According to r2SCAN+SOC, Y2W [I4/mmm] (remark: doubtful: it includes the strain energy of another functional's geometry) has a heat of formation of 0.55 eV per atom.
At the PET-MAD-S 1.6+D3(BJ) (machine-learned potential) level, TeAsI [P3m1] shows a heat of formation of -0.26 eV per atom.
At the LAK level, Sn2SbTe2Se [Pm] (remark: doubtful: it includes the strain energy of another functional's geometry) shows a heat of formation of -0.09 eV per atom.
At the PET-OMat-S (machine-learned potential) level, Co3Ni4Pt [P2/m] shows a heat of formation of -0.03 eV per atom.
At the r2SCAN+D3(BJ)-ATM level, C4H9Cl2F3O3PSeSb [P2_1/c] shows a heat of formation of -0.66 eV per atom.
At the RPA@r2SCAN level, antiperovskite Li3SeH shows a heat of formation of -1.04 eV per atom.
According to HSE06, manganese germanide (Mn7Ge) [Fm-3m] (remark: doubtful: it includes the strain energy of another functional's geometry) has a heat of formation of 0.21 eV per atom.
At the PET-OMat-S (machine-learned potential) level, CoMnNi4 intermetallic [Pm] shows a heat of formation of -0.01 eV per atom.
According to PET-OMat-S (machine-learned potential), copper magnesium germanide (Cu6MgGe) [P4/mmm] has a heat of formation of -0.03 eV per atom.
According to optB86b-vdW, URuGa5 [P4/mmm] (remark: not the ground state; doubtful: it includes the strain energy of another functional's geometry) has a heat of formation of -0.32 eV per atom.
At the SCAN+rVV10 level, VRe2 [Fd-3m] (remark: doubtful) shows a heat of formation of 0.05 eV per atom.
According to HSE06, Co2FePd intermetallic [P4/nmm] (remark: doubtful: it includes the strain energy of another functional's geometry) has a heat of formation of -0.26 eV per atom.
At the HSE06 level, silver zinc niobium oxide (AgZnNbO4) [I-4] shows a heat of formation of -1.83 eV per atom.
According to PET-OMat-S (machine-learned potential), RhAgPtNiAl4 [Pmmm] has a heat of formation of -0.66 eV per atom.
According to BEEF-vdW, Pd3CuIn2 [P3m1] (remark: doubtful: it includes the strain energy of another functional's geometry) has a heat of formation of -0.10 eV per atom.
At the GGA-PBEsol level, hafnium nickel arsenide (Hf6NiAs2) [P-62m] shows a heat of formation of -0.72 eV per atom.
Experiment gives SnSb4Te7 (P-3m1) a formation enthalpy of -202.4 kJ/mol (298 K, EMF measurements). At the rev-vdW-DF2 level, SnSb4Te7 [P-3m1] shows a heat of formation of -0.16 eV per atom.
At the vdW-DF-cx level, In2Sn7 [P-31m] (remark: doubtful: it includes the strain energy of another functional's geometry) shows a heat of formation of -0.02 eV per atom.
According to r²SCAN, ZnCd4Se2Te3 [Cm] has a heat of formation of -0.62 eV per atom.
At the PET-OMat-S (machine-learned potential) level, MnFe3PtNi3 [P-4m2] shows a heat of formation of -0.05 eV per atom.
At the LDA level, lithium sodium bismuth selenide (LiNaBi2Se4) [P2/m] (remark: doubtful: it includes the strain energy of another functional's geometry) shows a heat of formation of -0.71 eV per atom.
At the GGA-PBEsol level, Mg4Pt2Ag intermetallic [R-3m] shows a heat of formation of -0.58 eV per atom.
According to r²SCAN, Fe3GaIn2 intermetallic [P4/mmm] (remark: doubtful: it relaxed to a cell whose proportions differ from the given one's by over 8%) has a heat of formation of 0.24 eV per atom.
According to LDA, iron iridium rhodium silicide (Fe4IrRhSi2) [P-4m2] has a heat of formation of -0.38 eV per atom.
Experiment gives NaUO3 (Pnma) a formation enthalpy of -360 kcal/mol (298 K). At the HSE06 level, NaUO3 (sodium uranate(V)) [Pm-3m] shows a heat of formation of -3.07 eV per atom.
According to LDA, Na2YSbTe4 [P2/m] (remark: doubtful: it includes the strain energy of another functional's geometry) has a heat of formation of -0.88 eV per atom.
According to HSE06, Ta4WCr3N4 [Amm2] has a heat of formation of -0.61 eV per atom.
According to LDA, copper cobalt lead selenide (Cu2CoPbSe4) [I-42m] (remark: doubtful: it includes the strain energy of another functional's geometry) has a heat of formation of -0.03 eV per atom.
At the PET-OMat-S (machine-learned potential) level, Ta2InSe2S2 [Cc] (Cc order with 71% unlike pairs) shows a heat of formation of -0.86 eV per atom.
At the GGA-PBEsol level, Co5CuAg6 [Cmmm] shows a heat of formation of 0.43 eV per atom.
At the PET-OMAD-S (machine-learned potential) level, Ti4SiC3 MAX phase shows a heat of formation of -0.93 eV per atom.
At the MACE-MPA-0 (machine-learned potential) level, Cd2SnGeP4 [Ama2] shows a heat of formation of -0.05 eV per atom.